Simulation summary

trigonal Ta₄Nb₂C₃ in #157 / SevenNet-l3i5 (machine-learned potential) / G_Hill: 92.71 GPa / Young's modulus (Voigt–Reuss–Hill average): 247.2 GPa / elastic stiffness coefficient c11: 365.4 GPa / elastic stiffness coefficient c12: 157.5 GPa / elastic stiffness coefficient c13: 186.0 GPa / elastic stiffness coefficient c33: 447.6 GPa